a collision-limit estimate on ωB97M(2)//PBE0-D3(BJ) predicts that the gas-phase reaction SiCl2(NH2Me) → SiCl2 + MeNH2 (remark: not checked against measurements) has a log10 k_∞ (s⁻¹), upper bound, 200 °C of 6.1, a log10 k_∞ (s⁻¹), upper bound, 300 °C of 8.1 and a log10 k_∞ (s⁻¹), upper bound, 400 °C of 9.5. a collision-limit estimate on PBE0-D3(BJ) predicts that the gas-phase reaction PbBr3 → PbBr2 + Br (remark: not checked against measurements) has a log10 k_∞ (s⁻¹), upper bound, 200 °C of 6.0, a log10 k_∞ (s⁻¹), upper bound, 300 °C of 7.8 and a log10 k_∞ (s⁻¹), upper bound, 400 °C of 9.0. a collision-limit estimate on CCSD(T)//PBE0-D3(BJ) gives the gas-phase reaction TaF4(NMe2) → TaF4 + NMe2 (remark: not checked against measurements) a log10 k_∞ (s⁻¹), upper bound, 200 °C of -21.2, a log10 k_∞ (s⁻¹), upper bound, 300 °C of -14.1 and a log10 k_∞ (s⁻¹), upper bound, 400 °C of -9.2. a collision-limit estimate on PBE0-D3(BJ) predicts that the gas-phase reaction SnF2Cl2 → SnF2Cl + Cl (remark: not checked against measurements) has a log10 k_∞ (s⁻¹), upper bound, 200 °C of -20.6, a log10 k_∞ (s⁻¹), upper bound, 300 °C of -14.0 and a log10 k_∞ (s⁻¹), upper bound, 400 °C of -9.4. a collision-limit estimate on r²SCAN-D4//PBE0-D3(BJ) gives the gas-phase reaction [Sc(OSiMe3)3]2 → 2 Sc(OSiMe3)3 (remark: not checked against measurements) a log10 k_∞ (s⁻¹), upper bound, 200 °C of -7.1, a log10 k_∞ (s⁻¹), upper bound, 300 °C of -1.4 and a log10 k_∞ (s⁻¹), upper bound, 400 °C of 2.6. a collision-limit estimate on CCSD(T)//PBE0-D3(BJ) gives the gas-phase reaction Zr(NMe2)3(acac) → Zr(NMe2)3 + acac (acac: acetylacetonato) (remark: not checked against measurements) a log10 k_∞ (s⁻¹), upper bound, 200 °C of -34.9, a log10 k_∞ (s⁻¹), upper bound, 300 °C of -25.2 and a log10 k_∞ (s⁻¹), upper bound, 400 °C of -18.3. a collision-limit estimate on PBE0-D3(BJ) predicts that the gas-phase reaction [ZnFCl]2 → 2 ZnFCl (remark: not checked against measurements) has a log10 k_∞ (s⁻¹), upper bound, 200 °C of 3.4, a log10 k_∞ (s⁻¹), upper bound, 300 °C of 5.8 and a log10 k_∞ (s⁻¹), upper bound, 400 °C of 7.6. a collision-limit estimate on PBE0-D3(BJ) predicts that the gas-phase reaction TiBr(NMe2)3 → TiBr(NMe2)2 + NMe2 (remark: not checked against measurements) has a log10 k_∞ (s⁻¹), upper bound, 200 °C of -14.1, a log10 k_∞ (s⁻¹), upper bound, 300 °C of -8.1 and a log10 k_∞ (s⁻¹), upper bound, 400 °C of -3.8.